ZnCa4Ba (#123), (110) face, 10.8 Å thick layer | hybrid DFT (HSE06) | calculated E_g: 0.00 eV
NiSeO3 (#62), (100) face, 11.7 Å thick layer | hybrid DFT (HSE06) (remark: not the ground state) | calculated E_g: 3.47 eV
MoNbN (#129), (100) face, 10.8 Å thick layer | DFT (LDA) | electronic DOS in a window of about ±0.2 eV centered on the Fermi energy: 0.537 states/eV per atom
NiCr2CN (#36) | DFT-PBEsol | average distance between Ni and its 4 nearest neighbours: 2.054 Å
Zn2PdZr3 (#123), neutral Pd vacancy (V_Pd), supercell size: 24 atoms | OFR2 | electronic DOS in a window of about ±0.4 eV centered on the Fermi energy: 0.824 states/eV per atom
SnRhIrHf (#119) | mBEEF (remark: doubtful) | electronic DOS in a window of about ±0.4 eV centered on the Fermi energy: 0.354 states/eV per atom
HgHI (#1), 2D sheet, layer count 1 | GLLB-SC | conduction-band effective mass: 0.33 m_0
Ti2PBi (#194) | DFT (r2SCAN) | electronic DOS in a window of about ±0.4 eV centered on the Fermi energy: 0.508 states/eV per atom
Sc2S (#186), neutral Sc vacancy (V_Sc) (site 2 of 2), scandium-rich, 24 atoms/cell | SevenNet-l3i5 (machine-learned potential) | formation energy E_f: 2.19 eV
Ti2TaO6 (#162), (11-20) face, 9.9 Å thick layer | HSE12s (remark: doubtful: this k-mesh is coarse for a metal) | VBM depth below vacuum: 5.54 eV
cubic Mn7CaO12, neutral O vacancy (V_O), 40-atom supercell, referenced to the pure elements | DFT (r2SCAN) (remark: not the ground state) | formation energy E_f: 4.31 eV
HgGeF6 (#148), neutral Ge on the Hg site (Ge_Hg), supercell size: 32 atoms | ωB97X | calculated widest DOS gap near the Fermi level E_F: 8.822 eV | calculated energy gap between occupied and unoccupied states: 8.822 eV
alpha-NiMoO4 (C2/m), Ru substituting for Ni (site 1 of 2), 1 in 4 | DFT (r2SCAN) | calculated widest DOS gap near the Fermi level E_F: 0.913 eV | calculated energy gap between occupied and unoccupied states: 0.913 eV; vs lab value: undoped NiMoO4 (C2/m): optical gap 2.81 eV (powder, UV-Vis diffuse reflectance)
SrMo2Si2C (P4/mmm), neutral H interstitial, 24-atom cell, from the pure elements | N12 (remark: doubtful: it includes the strain energy of another functional's geometry) | formation energy E_f: 0.30 eV
ZnCo2Y (#160), (11-20) face, 4.0 Å thick layer | DFT-PBEsol | electronic DOS in a window of about ±0.2 eV centered on the Fermi energy: 1.068 states/eV per atom | DOS spin polarization near E_F: -24.65 % | largest atomic spin magnetic moment: 1.171 μB
AuNiSb (F-43m), (110) surface, 6.4 Å film | hybrid DFT (HSE06) (remark: doubtful) | electronic DOS in a window of about ±0.2 eV centered on the Fermi energy: 0.425 states/eV per atom
Bi2BaB2O7 (#155) | hybrid DFT (HSE06) | crystallographic density D_x: 6.584 g/cm³ | mean nearest-neighbour (NN) spacing: 1.685 Å | a: 5.141 Å | c-axis length: 22.77 Å | average distance between Bi and its 3 nearest neighbours: 2.064 Å
CrZrGe (#189) | PET-OMat-S (machine-learned potential) | softest optical mode frequency at q = 0 (negative if unstable): 122.4 cm⁻¹
VRb2F2Cl4 (#12) | DFT-PBEsol | G_VRH: 6.20 GPa | E_VRH: 15.76 GPa | largest atomic spin magnetic moment: 0.762 μB | ν_VRH: 0.271 | polycrystalline longitudinal sound velocity: 2.585 km s⁻¹ | aggregate shear-wave velocity V_S: 1.449 km s⁻¹
NiGeO3 (#148), (0001) face, 4.5 Å thick layer | DFT-PBEsol | magnetic moment: 0.40 μ_B/atom
KCu4S3 (P4/mmm), neutral S interstitial, 32-atom cell | DFT-PBEsol | electronic DOS in a window of about ±0.4 eV centered on the Fermi energy: 0.436 states/eV per atom
Sn2SrCs2Se4 (#12), neutral Se vacancy (V_Se) (3-fold site), supercell size: 27 atoms | hybrid DFT (HSE06) | calculated widest DOS gap near the Fermi level E_F: 0.991 eV | calculated energy gap between occupied and unoccupied states: 0.502 eV
NaH4AsO5 (#11), O-site N (N_O) (next to 1 As and 3 H), N doping level: 10% | DFT (r2SCAN) | total spin moment per cell: 1 μB | largest atomic spin magnetic moment: 0.586 μB
HfZr3Se8 (R-3m), neutral Hf-on-Zr antisite, 24-atom cell | r2SCAN+D3(BJ) | average outward displacement of the defect's nearest neighbors: -0.018 Å | greatest distance moved by any host atom: 0.019 Å
HfSrO3 (#63), Sr-site Ba (Ba_Sr) (8-fold site), 1 in every 8 substituted | DFT (r2SCAN) | a: 8.160 Å | b: 8.251 Å | c-axis length: 8.197 Å | average bond length at the dopant site (8 nearest neighbors): 2.809 Å | atomic volume change ΔΩ/Ω_0: 0.857 %
PtY2Si3 (#69), Y-site La (La_Y) (next to 4 Pt and 8 Si), 1 in every 8 substituted | hybrid DFT (HSE06) | electronic DOS in a window of about ±0.4 eV centered on the Fermi energy: 0.302 states/eV per atom
Al2Sc2Y3N7 (#12), N-site As (As_N) (next to 3 Al and 3 Y), 1 in every 21 substituted | DFT-PBEsol | substitution energy E_sub: 2.97 eV
Y6Se2S3 (C2/m), Lu substituting for Y (next to 6 S), 1 in 18 | DFT (r2SCAN) | electronic DOS in a window of about ±0.4 eV centered on the Fermi energy: 0.571 states/eV per atom
A15 SnTa3, Sn-site Mo (Mo_Sn), 1 in every 8 substituted | DFT (r2SCAN) | electronic DOS in a window of about ±0.4 eV centered on the Fermi energy: 0.871 states/eV per atom
Ag2Pd3Y3 (#193), (10-11) face, 11.0 Å thick layer | BEEF-vdW | work function Φ: 3.72 eV
AlGa4Mn (#140), neutral interstitial O (O_i), 24-atom supercell, referenced to the pure elements | MS1 (remark: doubtful: it includes the strain energy of another functional's geometry) | formation energy E_f: -1.55 eV
Be2BaN2 (#140), (101) face, 4.7 Å thick layer | hybrid DFT (HSE06) | mean nearest-neighbour (NN) spacing: 1.705 Å | distance between the top and bottom atomic planes of the slab: 3.157 Å | shortest nearest-neighbor distance: 1.480 Å